DFT results

1. (100) Ba4SbTe2Br surface (space group I4/mmm), 3.4 Å film: GW (G0W0 from r2SCAN) calculated bandgap 2.79 eV
2. Sc3Ga2N5, (001) surface slab, about 8 Å thick ({110} on the underlying cubic axes): PBEsol calculated bandgap 0.00 eV
3. Ca2AlBiO6 (space group P21/c): PBEsol calculated bandgap 1.88 eV
4. (11-20) YZrN2 surface (space group R-3m), 13.2 Å film: HSE06 calculated bandgap 0.00 eV
5. V2AgO6 (space group P-1), (100) surface, 10.4 Å film: HSE06 calculated bandgap 1.53 eV
6. (11-20) InAl3P2As2 surface (space group R3m), 10.0 Å film: HSE06 calculated bandgap 1.58 eV
7. ZnInNO (space group Pca21), (100) surface, 11.7 Å film: HISS calculated bandgap 2.04 eV
8. Mo2CrRuN4 (space group P3m1), (11-20) surface, 7.0 Å film: HSE06 calculated bandgap 0.00 eV